Q: What does G0W0@r2SCAN give for tetragonal ordered Cd0.2Zn0.8Te in I-4, no. 82 (start: r²SCAN)?
A: The min. E_g^dir (G0W0, r2SCAN start) is 2.28 eV and the energy of the minimum direct gap above E_g in r²SCAN-based G₀W₀ is 0.00 eV.